Computed values

| Compound | Symmetry | Case | Theory | Remark | Work function φ [eV] |
|---|---|---|---|---|---|
| Y4Al2O | I4/mmm | (100) surface, 6.8 Å film | r²SCAN+rVV10 | - | 2.99 |
| LaYGeSe | R3m | (11-20) surface, 6.3 Å film | r²SCAN+SOC | - | 3.32 |
| VNi2Al | P4/mmm | (110) surface, 5.6 Å film | LDA | - | 4.71 |
| OsLaRb2O6 | Fm-3m, #225 | (110) facet, t_film = 9.0 Å | HSE06 | - | 3.70 |
| CoTiGe | Pnma, #62 | (100) facet, t_film = 6.1 Å | PBEsol | - | 3.20 |
| AlAg | P21/m, #11 | (001) facet, t_film = 13.3 Å | PBEsol | - | 4.44 |
| MoV6 | R-3, #148 | (11-20) facet, t_film = 11.1 Å | r²SCAN+SOC | - | 4.15 |
| Sc2Pd2Ag | P4/mbm | (100) surface, 7.3 Å film | HSE06 | - | 3.23 |
| ordered Ba0.5Sr1.5Zn | P4mm, #99 | (110) facet, t_film = 11.1 Å | PBEsol | - | 2.67 |
| ZrHf2Sc8 | P-1, #2 | (110) facet, t_film = 8.6 Å | HSE06 | - | 3.06 |
| Co5Fe4 | I4/mmm, #139 | (110) facet, t_film = 11.9 Å | EV93 | - | 4.27 |
| Mo4W3Ta | Immm, #71 | (100) facet, t_film = 7.9 Å | MS-B86bl | - | 4.02 |
| V2ZrHf2Se10 | C2/m, #12 | two-dimensional crystal, layer count 2 | r²SCAN+rVV10 | - | 5.92 |
| CaMgSb | I4/mmm | (100) surface, 6.6 Å film | LDA | - | 3.27 |
| SnHf8 | I4/mmm, #139 | (100) facet, t_film = 18.9 Å | PBEsol | - | 3.60 |
| Sc2YS3 | P-3m1, #164 | (11-20) facet, t_film = 5.6 Å | HSE12s | - | 2.61 |
| Ti4N3 | I4/mmm, #139 | (100) facet, t_film = 8.4 Å | r²SCAN | - | 2.91 |
| Ru3Ta2La | P4/mmm, #123 | (110) facet, t_film = 8.9 Å | HSE06 | - | 3.75 |
| ZnNi2Sc2 | - | thin film exposing the (010) face, thickness t ≈ 8 Å (ordered-cell indices), Co substitution at the outermost Ni sites | r²SCAN | - | 3.80 |
| AgHf | - | thin film exposing the (001) face, roughly 13 Å in thickness, outermost Hf sites occupied by Ta | LDA | - | 4.74 |
| Ga2IrO6 | Pnnm, #58 | (100) facet, t_film = 9.0 Å | N12 | - | 6.86 |
| Cu3Pt | P63/mmc, #194 | (0001) facet, t_film = 6.3 Å | HSE06 | doubtful | 5.01 |
| Zn5Pt6Mn | Cmmm, #65 | (010) facet, t_film = 12.0 Å | HSE06 | not the ground state | 4.60 |
| InPd2Ti | Fm-3m, #225 | (110) facet, t_film = 9.0 Å | r²SCAN+rVV10+SOC | - | 4.33 |